Mg2Y2AgAu3 (I4mm) by PBEsol (remark: without LO-TO splitting) -> highest zone-center phonon frequency 234 cm⁻¹